At the PBEsol level, Ti substituting for Ta in CuTa2O6 (P-1) (1 in 8) (remark: not the ground state; doubtful: two programs disagree under PBEsol) shows a total magnetic moment per cell of 3 μB.

At the PBEsol+SOC level, Ca5AuZn4 (P4/mmm) shows a formation energy from the elements of -0.3 eV/atom.

At the optB88-vdW level, GeSi8C (R3m) (remark: doubtful: it includes the strain energy of another functional's geometry) shows a formation energy from the elements of 0.2 eV/atom.

At the PBEsol level, Sr4Pb4S4TeSe3 (R3m) shows a formation energy from the elements of -1.3 eV/atom.

At the r2SCAN+D3(BJ)+SOC level, a sheet of LaH2I (P-3m1) (2 layers) shows a conduction band minimum below the vacuum level of 3.8 eV.

At the r2SCAN-L level, GaB4As5 (Imm2) (remark: doubtful) shows a hole effective mass (harmonic mean over directions) of 0.257 m_e.

According to PBEsol, Ta2Mn (I4/mmm) has an incompressibility of 241 GPa.

According to PBEsol, Zr7TaCo2Ni2 (Cmm2) has a mean atomic volume of 17 Å³/atom.